LDA (VWN) predicts that TaW2B6 (R-3m) (remark: doubtful: it includes the strain energy of another functional's geometry) has an E_mix (ref. TaB2 and WB2, both P6/mmm) of -11.16 meV per atom.